First-principles data

| formula | symmetry | method | theoretical band gap [eV] |
|---|---|---|---|
| Ti2Ni3 | C2/m | r2SCAN-L | 0.00 |